First-principles data

AM05 run on Ni2 O1 Se1 in Fmmm (remark: doubtful: the cell and its end members may not have kept one structure) finished: energy of mixing ΔE_mix (reference states: NiO and NiSe, both in space group P42/mmc) = 246.9 meV/atom